DFT results

Within TASK, vacant As site near the boundary between Al2O3 and In0.5Ga0.5As(110) (7.1 Å into the In0.5Ga0.5As from interface 1, the upper (110) face of In0.5Ga0.5As against Al2O3, at a site bonded to 2 Ga + 2 In) (remark: one site in one model; a metastable level in HSE06; the same calculation in HSE06 missed its lab check) is found to have an E_t − E_v (+1/0), In0.5Ga0.5As of 0.58 eV and an E_t − E_v (0/-1), In0.5Ga0.5As of 0.27 eV.